Calculated properties

We ran r2SCAN meta-GGA on the Na-Gd-Hg-Pb compound NaGdHgPb (#216) and found that its absolute value of the spin moment μS at the Gd site (SOC included) is 7.13 μ_B. We ran r2SCAN meta-GGA on the Zr-Pd-Zn compound Zr3Pd2Zn (#99) and found that its energy width ΔE of the hyperbolic window is 0.00 eV and its interband ε2 averaged over 800–2500 nm is 47.